DFT results

* Cl diffusion along the Σ13 (510)[001] symmetric tilt grain boundary in fcc Cu: r²SCAN (remark: this method missed its lab check) ΔE_sub of Cl relative to the most stable Cl state there 0.32 eV, relative stability of the Cl_Cu–V_Cu pair (energy above the most stable Cl state there) 0.00 eV, E(Cl interstitial or interstitialcy) − E(most stable Cl state there) 0.49 eV
* (0001)-oriented wurtzite AlN between shorted (111)-oriented aluminum electrodes, ferroelectric: 12 cation layers, single domain, electrodes: FCC Al strained to the ferroelectric, interfaces: abrupt: r2SCAN+rVV10 (remark: this method missed its lab check; an electrode reconstructed; includes any change in the interface's bonding) ΔΦ_B for electrons (P away from electrode − P toward electrode) -0.11 eV, effective electrode screening length (λ_eff) -0.004 Å